Calculated properties

α-Al2O3 [R-3c], interstitial Ni, charge +1, spin 1/2, about Ci symmetry, nucleus: Ni with 6 O at 2.01 to 2.13 Å and 2 Al at 2.18 Å, part of the defect and with the most spin / DD-PBE0 on HSE06 geometries (remark: transition-metal guests' couplings missed their lab check; the orbital term is left out, and may be large) / ⁶¹Ni anisotropic hyperfine coupling (A∥ − A_iso)/2 92.9 MHz
rutile TiO2, nickel dopant on a titanium site, charge -1, spin 1/2, about C2h symmetry, nucleus: Ni with 6 O at 1.91 to 2.05 Å, part of the defect and with the most spin / DFT-HSE06 (remark: transition-metal guests' couplings missed their lab check; the orbital term is left out, and may be large) / ⁶¹Ni anisotropic hyperfine coupling (A∥ − A_iso)/2 -71.9 MHz
c-BN, nickel dopant on a boron site, charge -1, spin 1, about Cs symmetry, nucleus: Ni with 4 N at 1.81 to 1.82 Å, part of the defect and with the most spin / DFT-HSE06 (remark: transition-metal guests' couplings missed their lab check; the orbital term is left out, and may be large) / ⁶¹Ni anisotropic hyperfine coupling (A∥ − A_iso)/2 20.4 MHz
monoclinic ZrO2 [P2_1/c], nickel dopant on a zirconium site, charge -2, spin 1, about C1 symmetry, nucleus: Ni with 5 O at 1.98 to 2.27 Å, part of the defect and with the most spin / PBEsol on HSE06 geometries (remark: transition-metal guests' couplings missed their lab check; the orbital term is left out, and may be large) / ⁶¹Ni anisotropic hyperfine coupling (A∥ − A_iso)/2 4.59 MHz